Simulation summary

formula & symmetry & system & method & remark & result \\
\hline
HgCa$_2$NP & P4/mmm & - & PET-OMAD-S (machine-learned potential) & - & G$_H$ 43.92 GPa; Young's modulus (Voigt–Reuss–Hill average) 109.7 GPa; elastic stiffness constant C$_{11}$ 138.1 GPa; elastic stiffness constant C$_{12}$ 23.67 GPa; elastic stiffness constant C$_{13}$ 45.56 GPa; elastic stiffness constant C$_{33}$ 154.7 GPa \\
zeta-Ti$_4$N$_3$ & - & - & DFT (PBEsol) & - & volume per atom 10.5 Å³/atom \\
Al$_2$LiS$_3$I & Cm & - & mTASK & - & CBM effective mass 0.51 m_e \\
ZnCd$_3$S$_2$Te$_2$ & P3m1 & P = 6 GPa & r2SCAN meta-GGA & - & volume per atom 25.9 Å³/atom \\
V$_2$TiCN$_2$ & P-3m1 & lattice fixed to that of TiNb$_2$CN$_2$ & HSEsol & - & calculated energy band gap 0.00 eV \\
Cd$_4$SSe$_3$ & R3m & (0001)-plane biaxial strain: -1% & r2SCAN meta-GGA & - & volume per atom 27.6 Å³/atom \\
Sn$_2$Ru & I4/mcm & (110)-plane biaxial strain: +2% & DFT (PBEsol) & - & density of states N(E) averaged over approximately E$_F$ ± 0.2 eV 0.645 states/eV per atom; total energy per atom referenced to zero strain 11.22 meV per atom; avg. in-plane stress (+ = tension) 4.417 GPa \\
Zn2HfO4 & Cmmm & - & PBE0 & - & volume per atom 11.9 Å³/atom \\
BeCuAgSnTe4 & I-4 & - & MACE-MPA-0 (machine-learned potential) & - & bulk modulus 44 GPa \\
PtHfSrBaO$_6$ & Cm & - & HSE06 hybrid DFT & - & calculated energy band gap 3.50 eV \\
ScCu4Cd & F-43m & - & DFT (PBEsol) & - & density of states N(E) averaged over approximately E$_F$ ± 0.2 eV 0.502 states/eV per atom \\
KIF$_2$ & P6$_3$/mmc & (10-10)-plane biaxial strain: +1.5% & DFT (PBEsol) & - & total energy per atom referenced to zero strain 0.693 meV per atom; avg. in-plane stress (+ = tension) 0.436 GPa \\
TiSc$_2$C$_2$ & C2/c & - & MACE-MPA-0 (machine-learned potential) & - & lowest zone-centre optic mode frequency (negative when imaginary) 131.2 cm-1 \\
In$_4$GaZnLa$_6$ & I4/mmm & - & BEEF-vdW & - & ΔE$_f$ -0.50 eV atom⁻¹ \\
Al$_2$InNSb$_2$ & Cm & - & r2SCAN meta-GGA & - & volume per atom 22.9 Å³/atom \\
AlO & I4/mmm & - & HSE06 hybrid DFT & doubtful: it includes the strain energy of another functional's geometry & ΔE$_f$ -2.47 eV atom⁻¹ \\
Ag$_2$FePd$_3$ & P4/mmm & - & rVV10 & - & density of states N(E) averaged over approximately E$_F$ ± 0.4 eV 0.670 states/eV per atom; spin polarization ratio near the Fermi energy -48.33 %; largest single-site spin moment (m$_{max}$) 3.092 μB \\
Al5NP4 & I-4 & - & PET-OMAD-S (machine-learned potential) & - & bulk modulus 98 GPa \\
WV & R-3m & superlattice period 4 + 4 & HSE12s+SOC & - & calculated energy band gap 0.00 eV \\
Sn$_2$In$_4$SeS & I-4 & - & r2SCAN meta-GGA & - & ΔE$_f$ -0.31 eV atom⁻¹ \\
trigonal potassium bismuth fluoride KBiF6 & P312 & - & HISS & - & CBM effective mass 1.51 m_e \\
4H-Ag & P6$_3$/mmc & -1.2% [11-20] uniaxial strain & HISS & doubtful & total energy per atom referenced to zero strain 0.369 meV per atom \\
MoW$_2$Ta$_2$ & I4mm & +2% [100] uniaxial strain & EAM (force field) & - & total energy per atom referenced to zero strain 4.885 meV per atom; stress along the uniaxial loading direction (positive for tension) 4.647 GPa \\
Ag$_4$LiCl$_5$ & I4/m & - & r2SCAN meta-GGA & - & CBM effective mass 0.32 m_e \\
Al$_2$Cd$_2$ZnTe$_6$ & P1 & - & HSE06 hybrid DFT & - & calculated energy band gap 2.24 eV \\
NiRhSc$_2$ & P4/mmm & lattice fixed to that of Sc$_2$RhPd & HSE06 hybrid DFT & - & calculated energy band gap 0.00 eV \\
Na2BeGeSe3S & P1 & -1.5% biaxial strain in the (001) plane & r2SCAN meta-GGA & - & total energy per atom referenced to zero strain 2.860 meV per atom; avg. in-plane stress (+ = tension) -1.215 GPa \\
Nb4S3Se5 & P3m1 & - & HSE06+D3(BJ) & - & density of states N(E) averaged over approximately E$_F$ ± 0.4 eV 0.604 states/eV per atom; G$_H$ 26.78 GPa; Young's modulus (Voigt–Reuss–Hill average) 70.01 GPa; elastic stiffness constant C$_{11}$ 184.7 GPa; elastic stiffness constant C$_{12}$ 61.25 GPa; elastic stiffness constant C$_{13}$ 13.20 GPa \\
WTa5C6 & C222 & - & BLYP & doubtful: it includes the strain energy of another functional's geometry & ΔE$_f$ -0.24 eV atom⁻¹ \\
rock salt HfN & - & shear strain of +5.4% between the [110] and [001] directions & r2SCAN meta-GGA & - & mean nearest-neighbor separation 2.263 Å; min. Hf–1NN distance 2.263 Å; distance from Hf to its farthest first-shell neighbor 2.264 Å \\
MgZnTe2 & I-42d & -0.5% biaxial strain in the (110) plane & PET-OMAD-S (machine-learned potential) & - & lowest zone-centre optic mode frequency (negative when imaginary) 49.96 cm-1 \\
Nb4B2SnS & P-6m2 & - & DFT (PBEsol) & - & bulk modulus 180 GPa \\